clean TiN(100), Cl atom (in Cl3Zr; bonded to Zr, and to Ti of the surface; one of 3 alike) of the adsorbed product of the step ZrCl4 → ZrCl3* + Cl*, adsorption density 0.86 nm⁻² | r2SCAN ΔSCF on r2SCAN+rVV10 geometries (remark: not checked against measurements; the product may have lower forms) | Cl 2p3/2 binding energy shift relative to Cl bonded to Zr in gas-phase ZrCl$_{4}$ (work function of the adsorbate-free surface added): -3.73 eV | Cl 2p3/2 BE shift, initial-state part (adsorbate-free surface WF added, reference: Cl bonded to Zr in gas-phase ZrCl$_{4}$): -1.31 eV | electronic relaxation part of the work-function-corrected chlorine 2p3/2 XPS shift vs. Cl attached to Zr in ZrCl$_{4}$ vapour (Φ of the adsorbate-free surface added): -2.42 eV
bare W(110), Cl atom (in Cl2Nb; bonded to Nb, and to W of the surface; one of 2 alike) of reacted NbCl5 (split into Cl2Nb (on W) and 3 × Cl (on W)), coverage 0.88 per nm² | r2SCAN ΔSCF on r2SCAN+rVV10 geometries (remark: not checked against measurements; other products may be lower) | ΔE$_{B}$(Cl 2p3/2) + Φ(adsorbate-free surface), relative to the average over 5 Cl bonded to Nb in gaseous NbCl$_{5}$: -1.83 eV | initial-state part of the Cl 2p3/2 shift (relative to Cl bonded to Nb in gaseous NbCl5, a mean over 5 such atoms, after adding the adsorbate-free surface's work function): 0.33 eV | final-state (screening) part of the Cl 2p3/2 shift (relative to Cl bonded to Nb in gaseous NbCl5, a mean over 5 such atoms, after adding the adsorbate-free surface's work function): -2.16 eV
amorphous SiO$_{2}$ terminated with 2.1 OSiMe3 and 2.1 OH per nm², Cl atom (bonded to Si of the surface) of reacted BCl3 (split into CH3BCl2 (with CH3 from the slab, with no bond to the surface) and Cl (on Si)), adsorption density 0.69 nm⁻² | r2SCAN ΔSCF on r2SCAN+rVV10 geometries (remark: not checked against measurements; one small patch, and a learned potential made the glass; the surface is metastable, as it has a lower form; other products may be lower) | Cl 2p3/2 XPS chemical shift referenced to the Cl atom bonded to B in the free BCl$_{3}$ molecule: -2.29 eV | Cl 2p3/2 CLS in the initial-state approximation, relative to Cl bonded to B in isolated BCl$_{3}$ molecules: -1.34 eV | final-state contribution to the Cl 2p3/2 core-level shift relative to Cl bonded to B in gas-phase BCl$_{3}$: -0.95 eV
clean GaN(10-10), Cl atom (bonded to Ta) of intact adsorbed TaCl5, adsorption density 1.01 nm⁻² | r2SCAN ΔSCF on r2SCAN+rVV10 geometries (remark: not checked against measurements; partly dissociated, with a bond stretched by over 18%) | ΔBE Cl 2p3/2 vs. gaseous TaCl$_{5}$ reference averaged over 5 Cl atoms bonded to Ta: -2.68 eV | ΔE$_{IS}$(Cl 2p3/2) relative to Cl bonded to Ta in gaseous TaCl$_{5}$, averaged over 5 such Cl atoms: -1.25 eV | final-state part of the Cl 2p3/2 XPS binding-energy shift relative to Cl bonded to Ta in isolated TaCl$_{5}$, mean over 5 such atoms: -1.43 eV
fluorinated monoclinic HfO$_{2}$(001) surface with 7.6 bridging F atoms per nm², Cl atom (bonded to Zr, and to Hf of the surface; one of 2 alike) of intact adsorbed ZrCl4, adsorption density 0.95 nm⁻² | PBEsol ΔSCF on r2SCAN+rVV10 geometries (remark: not checked against measurements; one of several forms of this termination; the surface is metastable, as it has a lower form) | Cl 2p3/2 XPS chemical shift referenced to the Cl atom bonded to Zr in the free ZrCl$_{4}$ molecule: -1.33 eV
bare Co(0001), Cl atom (in AlCl2; bonded to Al, and to 3 Co of the surface) of the adsorbed product of the step AlCl3 → AlCl2* + Cl*, coverage 1.19 per nm² | r2SCAN ΔSCF on r2SCAN+rVV10 geometries (remark: not checked against measurements; the product may have lower forms) | Cl 2p3/2 binding energy shift relative to Cl bonded to Al in gas-phase AlCl$_{3}$ (work function of the adsorbate-free surface added): -2.32 eV | Cl 2p3/2 BE shift, initial-state part (adsorbate-free surface WF added, reference: Cl bonded to Al in gas-phase AlCl$_{3}$): 1.01 eV | electronic relaxation part of the work-function-corrected chlorine 2p3/2 XPS shift vs. Cl attached to Al in AlCl$_{3}$ vapour (Φ of the adsorbate-free surface added): -3.33 eV
beta-Si$_{3}$N$_{4}$ (0001) (clean surface), Cl atom (bonded to Si, and to Si of the surface; Cl-Si 2.22 Å, Cl-surface Si 2.25 Å; one of 2 alike) of intact adsorbed SiHCl3, adsorption density 0.67 nm⁻² | PBEsol ΔSCF on r2SCAN+rVV10 geometries (remark: not checked against measurements; the surface is metastable, as it has a lower form; at best metastable, as a reacted form is lower) | Cl 2p3/2 XPS chemical shift referenced to the Cl atom bonded to Si in the free SiHCl$_{3}$ molecule: -0.06 eV
bare Ir(111) surface, Cl atom (in Cl4Ta; bonded to Ta) of the adsorbed product of the step TaCl5 → TaCl4* + Cl*, adsorption density 0.98 nm⁻² | r2SCAN ΔSCF on r2SCAN+rVV10 geometries (remark: not checked against measurements; the product may have lower forms) | ΔE$_{B}$(Cl 2p3/2) + Φ(adsorbate-free surface), relative to the average over 5 Cl bonded to Ta in gaseous TaCl$_{5}$: -1.93 eV | initial-state part of the Cl 2p3/2 shift (relative to Cl bonded to Ta in gaseous TaCl5, a mean over 5 such atoms, after adding the adsorbate-free surface's work function): 0.03 eV | final-state (screening) part of the Cl 2p3/2 shift (relative to Cl bonded to Ta in gaseous TaCl5, a mean over 5 such atoms, after adding the adsorbate-free surface's work function): -1.96 eV
bare alpha-Al$_{2}$O$_{3}$ (0001), Cl atom (bonded to Al of the surface; one of 2 alike) of reacted SiCl2 (split into Si (on O) and 2 × Cl (on Al)), adsorption density 0.73 nm⁻² | PBEsol ΔSCF on r2SCAN+rVV10 geometries (remark: not checked against measurements; other products may be lower) | Cl 2p3/2 XPS chemical shift referenced to the Cl atom bonded to Si in the free SiCl$_{2}$ molecule: -3.11 eV
bare Cu(110) surface, Cl atom (bonded to 2 Cu of the surface) of the adsorbed product of the step SiH2Cl2 → SiH2Cl* + Cl*, adsorption density 0.93 nm⁻² | PBEsol ΔSCF on r2SCAN+rVV10 geometries (remark: not checked against measurements; the product may have lower forms) | Cl 2p3/2 binding energy shift relative to Cl bonded to Si in gas-phase SiH$_{2}$Cl$_{2}$ (work function of the adsorbate-free surface added): -3.81 eV
bare Ag(111), Cl atom (in Cl4Mo; bonded to Mo, and to Ag of the surface; one of 3 alike) of the adsorbed product of the step MoCl5 → MoCl4* + Cl*, coverage 0.87 per nm² | r2SCAN ΔSCF on r2SCAN+rVV10 geometries (remark: not checked against measurements; may be in another magnetic state; the product may have lower forms; may include a change of magnetic state) | Cl 2p3/2 binding energy shift relative to Cl bonded to H in gas-phase HCl (work function of the adsorbate-free surface added): -6.50 eV | electronic relaxation part of the work-function-corrected chlorine 2p3/2 XPS shift vs. Cl attached to H in HCl vapour (Φ of the adsorbate-free surface added): -6.18 eV
bare Al(111) surface, Cl atom (bonded to Al of the surface) of the adsorbed product of the step AlCl3 → AlCl2* + Cl*, adsorption density 0.91 nm⁻² | PBEsol ΔSCF on r2SCAN+rVV10 geometries (remark: not checked against measurements; the product may have lower forms) | Cl 2p3/2 binding energy shift relative to Cl bonded to Al in gas-phase AlCl$_{3}$ (work function of the adsorbate-free surface added): -4.21 eV
clean, dimerized Si$_{0.5}$Ge$_{0.5}$(100) with p(2x2) dimer buckling, Cl atom (bonded to Ge of the surface) of reacted ClF3 (split into Cl (on Ge) and 3 × F (on Si)), adsorption density 0.82 nm⁻² | PBEsol ΔSCF on r2SCAN+rVV10 geometries (remark: not checked against measurements; one random arrangement of the alloy; other products may be lower) | Cl 2p3/2 binding energy shift relative to Cl bonded to 3 F in gas-phase ClF$_{3}$: -9.37 eV
bare Si(111), with adatoms and rest atoms (2×2), Cl atom (bonded to Hf; Cl-Hf 2.30 Å) of intact adsorbed HfCl4, adsorption density 0.65 nm⁻² | PBEsol ΔSCF on r2SCAN+rVV10 geometries (remark: not checked against measurements; the real surface's full reconstruction is left out; partly dissociated, with a bond stretched by over 18%; at best metastable, as a reacted form is lower) | Cl 2p3/2 XPS chemical shift referenced to the Cl atom bonded to Hf in the free HfCl$_{4}$ molecule: -2.03 eV
TaN(100) (cubic, clean, distorted), Cl atom (bonded to W, and to Ta of the surface; Cl-W 2.43 Å, Cl-surface Ta 2.41 Å; one of 2 alike) of intact adsorbed WCl5, adsorption density 0.65 nm⁻² | r2SCAN ΔSCF on r2SCAN+rVV10 geometries (remark: not checked against measurements; the thin slab distorts; the surface is metastable, as it has a lower form; the slab is probably too thin, so it may be 0.4 eV off) | Cl 2p3/2 binding energy shift relative to Cl bonded to H in gas-phase HCl (work function of the adsorbate-free surface added): -4.65 eV | Cl 2p3/2 BE shift, initial-state part (adsorbate-free surface WF added, reference: Cl bonded to H in gas-phase HCl): -0.63 eV | electronic relaxation part of the work-function-corrected chlorine 2p3/2 XPS shift vs. Cl attached to H in HCl vapour (Φ of the adsorbate-free surface added): -4.02 eV
bare (111) surface of cubic bixbyite In$_{2}$O$_{3}$, Cl atom (in Cl3Ti; bonded to Ti; one of 2 alike) of reacted TiCl4 (split into Cl3Ti (on In and O) and Cl (on In)), adsorption density 0.56 nm⁻² | HSE06 ΔSCF on r2SCAN+rVV10 geometries (remark: not checked against measurements; other products may be lower) | Cl 2p3/2 XPS chemical shift referenced to the Cl atom bonded to Ti in the free TiCl$_{4}$ molecule: -2.54 eV
clean InP(110), Cl atom (bonded to In of the surface) of reacted Si2Cl6 (split into Cl5Si2 (on P) and Cl (on In)), adsorption density 0.68 nm⁻² | HSE06 ΔSCF on r2SCAN+rVV10 geometries (remark: not checked against measurements; other products may be lower) | Cl 2p3/2 XPS chemical shift referenced to the Cl atom bonded to Si in the free Si$_{2}$Cl$_{6}$ molecule: -3.91 eV
beta-Ga$_{2}$O$_{3}$ (010) (clean surface), Cl atom (in Cl4Ta; bonded to Ta, and to Ga of the surface; Cl-Ta 2.40 Å, Cl-surface Ga 2.36 Å; one of 2 alike) of reacted TaCl5 (split into Cl4Ta (on Ga and O) and Cl (on Ga)), adsorption density 0.73 nm⁻² | HSE06 ΔSCF on r2SCAN+rVV10 geometries (remark: not checked against measurements; the surface is metastable, as it has a lower form; other products may be lower) | ΔBE Cl 2p3/2 vs. gaseous TaCl$_{5}$ reference averaged over 5 Cl atoms bonded to Ta: -0.44 eV